Computed values

Ba2Mn3CoAs4 (P42/nnm)
functional: r2SCAN meta-GGA
formation energy ΔEcp relative to the most competing phases: 51 meV atom⁻¹